According to DFT-r2SCAN, O interstitial near the amorphous SiO2/amorphous InGaZnO4 interface (InGaZnO4 (amorphous), 6.2 Å in from interface 2, first coordination shell 1 In + 1 O + 1 Zn at defect charge +2 vs. 2 Ga + 1 In + 1 Zn at -2) (remark: one site in one model; the glass itself may hold the carrier; the defect moves or rebonds away from this site; not converged with the cell's size; an unsure charge correction; the same calculation in HSE06 missed its lab check) has a defect level (+2/0) above EV of a-InGaZnO4 of 0.35 eV.

At the TASK level, V_O defect in the interface region of a-Al2O3 on a-InGaZnO4 (interface 1, depth 0.2 Å into a-InGaZnO4, CN(Al) = 1, CN(Ga) = 1, CN(Zn) = 1) (remark: one site in one model; the glass itself may hold the carrier; a lower structure may be missing; the same calculation in HSE06 missed its lab check) shows a defect level (+2/0) above EV of a-InGaZnO4 of 1.76 eV.

According to DFT-HSE06, interstitial H near the interface of amorphous HfO2 on amorphous InGaZnO4 (3.7 Å into the amorphous HfO2 from interface 2, bonded to 1 O at charge +1, bonded to 2 Hf at charge -1) (remark: one site in one model; one charge is only metastable; its depth differs with its charge; this method missed its lab check) has a defect level (+1/-1) above EV of a-InGaZnO4 of 3.83 eV, a (+1/-1) charge transition level below the CBM of amorphous InGaZnO4 of -1.21 eV, a defect level (+1/-1) above EV of a-HfO2 of 3.40 eV and a (+1/-1) charge transition level below the CBM of amorphous HfO2 of 2.15 eV.